Simulation summary

DFT (r2SCAN) gives orthorhombic Fe-Ni-Pt compound Fe₃Ni₃Pt₂ (Pmmm) a bulk modulus of 209 GPa.
DFT (r2SCAN) predicts that rhombohedral rubidium lutetium oxide RbLuO₂ (R3̄m) has a bulk modulus of 94 GPa.
r²SCAN+rVV10 predicts that rhombohedral Rb₂Ca(CO₃)₂ (R3̄m) has a bulk modulus of 52 GPa.
DFT (r2SCAN) gives tetragonal Ni-In compound Ni₄In (I4/m) a bulk modulus of 170 GPa.
DFT (r2SCAN) gives perovskite CdVO₃ a bulk modulus of 210 GPa.
DFT (r2SCAN) gives AlRuO4 (I41md) a bulk modulus of 237 GPa.
DFT (r2SCAN) predicts that monticellite (CaMgSiO4) (Pnma) has a bulk modulus of 111 GPa. Experimentally, it has a bulk modulus of 113 GPa (monticellite, single crystal, pressure derivative assumed 4, static compression XRD).
r²SCAN+rVV10 predicts that rhombohedral LiTaTeO₆ (R3) has a bulk modulus of 126 GPa.
r²SCAN+rVV10 gives monoclinic Ga(NO₂)(NO₃)₄ (C2) a bulk modulus of 20 GPa.
DFT (r2SCAN) gives tetragonal Sc-Ag-Al compound Sc₄Ag₃Al (P4/mmm) a bulk modulus of 87 GPa.
r²SCAN+U predicts that monoclinic sodium manganese chromium oxide Na₂MnCr₂O₆ (C2/m) has a bulk modulus of 109 GPa.
r²SCAN+rVV10 gives trigonal calcium yttrium selenide Ca₂YSe₃ (P3̄m1) a bulk modulus of 64 GPa.